Computed values

Crystal & Case & Method & Remark & Result \\
\hline
HN(CH3)2 adsorbed on Si-terminated tetragonal MoSi2(112) & - & rev-vdW-DF2 & - & smallest bond length between N of the adsorbate and Si of the surface 2.01 Å; C–N bond length in the adsorbate 1.49 Å \\
bare Rh(111) & C atom (in C2H6In; bonded to 3 H and In; one of 2 alike) of the adsorbed product of the step InMe3 → InMe2* + Me*, coverage 1.01 per nm² & PBEsol ΔSCF on r²SCAN+rVV10 geometries & not checked against measurements; the product may have lower forms & C 1s core-electron binding energy shift (ΔCEBE) from C attached to 3 H and one In in gaseous Me3In, with the substrate's pre-adsorption work function φ added -1.31 eV \\
an O vacancy in amorphous InGaZnO4 & 168-atom sample no. 5 & DD-PBE0 + transition-state theory with r²SCAN prefactors & a learned potential made the glass; not checked against measurements; corrected for the glass's own relaxation & log10 of the defect diffusion coefficient in cm²/s at 100 °C, with the Fermi level at the CBM and trapping at charge 0 -23.0; log10 of the defect diffusion coefficient in cm²/s at 200 °C, with the Fermi level at the CBM and trapping at charge 0 -18.3; log10 of the defect diffusion coefficient in cm²/s at 300 °C, with the Fermi level at the CBM and trapping at charge 0 -15.2; log10 of the defect diffusion coefficient in cm²/s at 400 °C, with the Fermi level at the CBM and trapping at charge 0 -13.0 \\
surface reaction TiBr$_{4}$_ad → TiBr$_{3}$_ad + Br_ad on Si-precovered, Si-terminated C54-TiSi$_{2}$(111) (8.8 Si_ad nm⁻²) & 1.36 nm² cell & rev-vdW-DF2 & this method missed its lab check on clean surfaces' barriers & activation barrier relative to the adsorbed reactant 0.30 eV; energy of the activated complex relative to the reactant in the gas phase -0.38 eV; difference in gas-referenced transition-state energy between the covered and clean surfaces (covered − clean) 0.40 eV \\
amorphous SiO$_{2}$ bearing 4.1 OH groups per square nanometer & O atom (in a molecule with no bond to the surface; bonded to C and Si; one of 2 alike) of intact adsorbed (3-aminopropyl)triethoxysilane, coverage 0.69 per nm² & r²SCAN on r²SCAN+rVV10 geometries & one small patch, and a learned potential made the glass; the surface is metastable, as it has a lower form & net Bader charge of the oxygen atom in the ground state -1.40 e; Bader charge of O with the core hole (hole charge included) -0.79 e; Bader electrons gained by the adsorbate upon core-hole creation (overestimates the charge transfer) 0.04; spread of the O 1s initial-state shifts across like atoms (highest minus lowest) 0.11 eV \\
gas-phase dissociation Ni(CO)2(PMe3)⁺ → Ni(CO)(PMe3)⁺ + CO & - & ωB97M-V//ωB97X-D3(BJ) & not checked against measurements; far from the other functionals; the double hybrid and the other functionals disagree & D(0 K) 0.83 eV \\
free-standing (110) slab of polar orthorhombic (Pca21) HfO$_{2}$ with 8 cation layers & polar axis c, with 1 × (O replaced by 2 F) on each face per 36 Å² cell & HSE06 on r²SCAN+rVV10 geometries & not checked against measurements; the k-mesh can miss a band edge & EA (bulk band edge, mean of both faces) 3.02 eV \\
25 cation% Sc-doped layered hexagonal AlN (buckling suppressed, dopants filling complete columns parallel to c) & stress-free, Al36Sc12N48 cell & DFT (r2SCAN) & not checked against measurements & ΔE vs. wurtzite (B4) 147.5 meV per formula unit \\
encounter complex for gas-phase conversion of Pt(CH3)2(CO)2 and AlCl3 into Pt(CH3)Cl(CO)2 and Al(CH3)Cl2 by ligand exchange & singlet & r²SCAN-D4//ωB97X-D3(BJ) & not checked against measurements & H(298 K) − ΣH(free reactants, 298 K) -66.3 kJ mol⁻¹ \\
gas-phase dissociative electron attachment e⁻ + ZnMe(NEtMe) → ZnMe + NEtMe⁻ & - & ωB97M-V//ωB97X-D3(BJ) & not checked against measurements & thermochemical onset at 0 K 2.43 eV \\
free-standing α-Al$_{2}$O$_{3}$ in the corundum structure (R$\bar{3}$c, (11$\bar{2}$0) slab, thickness = 6 cation layers) & indexed on a 4.8 × 4.8 × 13.0 Å cell, with 4 H2O taken up on each face per 36 Å² cell & r²SCAN+rVV10 & not checked against measurements & E$_{rel}$ (refs. bulk R$\bar{3}$c α phase and free H$_{2}$O, 0 K) -90.7 meV per cation \\
a Si vacancy near the interface of SiO2 on the polar faces of 4H-SiC & 3.2 Å into the 4H-SiC from interface 1, the Si face, (0001), of 4H-SiC against SiO2, at a site bonded to 4 C & HISS & one site in one model; the same calculation in HSE06 missed its lab check & disproportionation energy U_eff for 2 D^q → D^(q+1) + D^(q−1), q = -2 0.49 eV; disproportionation energy U_eff for 2 D^q → D^(q+1) + D^(q−1), q = -3 0.61 eV \\